Simulation summary

formula; case; method; remark; d(Si–Cl) of the reacting pair at the TS [Å]; d(Ga–O) of the reacting pair at the TS [Å]; d(Si–O) of the reacting pair at the TS [Å]; d(Ga–Cl) of the reacting pair at the TS [Å]
amorphous SiO2 film surface with an areal OH density of 4.1/nm²; "reaction O-[C3H9Si]* + GaCl3 → O-GaCl2* + [C3H9Si]Cl at a full inhibitor layer of (dimethylamino)trimethylsilane (bound by SiMe3(NMe2) + H* → SiC3H9* + C2H7N; 2.8 per nm²), less one molecule per cell,, 1.45 nm² surface unit cell"; r2SCAN+rVV10; "one patch of a glass that a learned potential made; the slab has a lower form"; 2.64; 1.86; 2.37; 2.21